Computed values

crystal; symmetry; system; theory; remark; result
monoclinic Rb2CaHfSe4(010) slab; C2/m; 4.0 Å thick film; DFT-PBEsol; -; "average nearest-neighbor distance ⟨dNN⟩ 2.806 Å; height difference between the highest and lowest nuclei in the film 3.130 Å; minimum interatomic distance 2.516 Å"
tetragonal Ta3Mo3N4(110) slab; P4mm; 4.3 Å thick film; DFT-r2SCAN; -; electron work function 3.4 eV
orthorhombic MgPtZn; Imma; -; PET-MAD-S 1.6 (machine-learned potential); -; volume per atom 16 Å3/atom
Sn4S7Se; R3m; As substituting for S (site 2 of 3), 14.3% As; DFT-HSE06; doubtful: the k-mesh, or the interpolation on it, may be too coarse; "total spin magnetic moment of the cell 1 Bohr magnetons; maximum spin magnetic moment on a single atom 0.287 Bohr magnetons"
ZrTiO4; P21212; (010) surface, 7.7 Å film; DFT-PBEsol; doubtful: it includes the strain energy of another functional's geometry; surface energy γ 1.4 J/m2
orthorhombic GaAl2P3(010) slab; Imm2; 5.8 Å thick film; PW91; -; calculated minimum direct band gap 0.756 eV
GaSb; -; (110) film, about 13 Å thick, with N for the outermost Sb; DFT-PBE; -; "average nearest-neighbor distance ⟨dNN⟩ 2.363 Å; thickness t measured between outermost atomic centres 9.423 Å; distance from a substituted site to the nearest host atom in the film 1.915 Å"
orthorhombic CrSBr; Pmmn; two-dimensional (2D) nanosheet, layer number N = 1; rev-vdW-DF2; -; ionisation energy 6.0 eV
tetragonal ZnSe; I-4m2; neutral O_i, in-plane strain: +1.2% biaxial, plane: (001), cell size: 32 atoms, μ_Se at the Se-rich limit; WC; doubtful: it includes the strain energy of another functional's geometry; formation energy 0.1 eV
VCr; Pm-3m; -; BLYP; doubtful; ΔH_mix from the Im-3m end members V and Cr -86.99 meV/atom
monoclinic Ge2Sb2Te5; Cm; -; PET-OMat-S (machine-learned potential); -; volume per atom 32 Å3/atom
In6P5As; Cm; (010) surface, 18.8 Å film; DFT-PBE; doubtful: it includes the strain energy of another functional's geometry; surface energy γ 0.6 J/m2
chalcopyrite BeSnAs2; -; Al_Sn, site fraction 1/8; DFT-r2SCAN; -; substitutional energy -0.3 eV
chalcopyrite CdGeP2; I-42d; In_Cd, site fraction 1/8; PBE+D3; doubtful: it includes the strain energy of another functional's geometry; substitutional energy 0.6 eV
WSSe; R3m; sheet, 2 layers; HSEsol; doubtful; ionisation energy 4.6 eV
Co; -; (111) film, about 10 Å thick; vdW-DF; -; net magnetic moment μ 1.6 Bohr magnetons per atom